Calculated properties

r2SCAN meta-GGA run on Pd2PtGa in P4/mbm, No. 127 finished: G = 58.5 GPa, Young's modulus = 159 GPa, Poisson ratio = 0.36, mass density = 13.4 g/cm³, B = 191 GPa, universal anisotropic index = 0.49
r2SCAN meta-GGA run on CaMg6Ag6 in Immm, No. 71 finished: average volume per atom = 20.1 Å3/atom
HSE06 hybrid DFT run on MgCN2 in I-42d, No. 122 finished: theoretical energy band gap = 5.46 eV
r2SCAN meta-GGA run on La7Mg3Rh2 in Cm, No. 8 finished: Drude plasma energy ħΩ_p = 1.09 eV, root-mean-square Fermi velocity = 1.26 ×10⁵ m/s, ρ0 × λ = 57.0 ×10⁻¹⁶ Ω m², minimum plasma frequency = 1.07 eV, max. plasma freq. = 1.11 eV, ρ × λ (best axis) = 55.0 ×10⁻¹⁶ Ω m²
r2SCAN meta-GGA run on Y4PuSe5 in Immm, No. 71 finished: Drude plasma energy ħΩ_p = 3.46 eV, root-mean-square Fermi velocity = 4.55 ×10⁵ m/s, ρ0 × λ = 20.5 ×10⁻¹⁶ Ω m², minimum plasma frequency = 3.32 eV, max. plasma freq. = 3.72 eV, ρ × λ (best axis) = 17.4 ×10⁻¹⁶ Ω m²
r²SCAN+rVV10 run on K2CaPbSb2 in Ibam finished: ΔHf = -0.66 eV per atom
r²SCAN+rVV10 run on Te in Pnnm finished: resistivity × MFP, worst axis = 139 ×10⁻¹⁶ Ω m²
r2SCAN meta-GGA run on PdZrF6 in R-3, No. 148 finished: C15 = -5.2 GPa
r2SCAN meta-GGA run on Ba6PdAg3 in P21/c finished: number of electrons in occupied 5p states per Ba atom = 6.0, occupied Ba 5p band centre relative to EF = -14.47 eV, number of electrons in occupied 4d states per Pd atom = 9.7, occupied Pd 4d band centre relative to EF = -3.05 eV, number of electrons in occupied 4d states per Ag atom = 9.9, occupied Ag 4d band centre relative to EF = -4.91 eV
r2SCAN meta-GGA run on WN in Pm-3m finished: ħω_p (intraband, unscreened) = 5.53 eV, lowest bulk plasmon energy = 14.68 eV, solar absorptance at zero transmittance = 49 %, fraction of daylight transmitted by a 10-nm-thick film = 21 %, mean imaginary part of the interband dielectric function from 800 to 2500 nm = 5.7
r2SCAN meta-GGA run on CaNiPdSi2 in I-4m2 finished: average volume per atom = 16.3 Å3/atom
r²SCAN shifted to the HSE06 gap run on VFeBeAl in F-43m finished: absorption coefficient at 589 nm from direct transitions = 78 per μm, ideal solar cell efficiency for a 0.5 μm thick absorber with direct absorption only = 19.9 %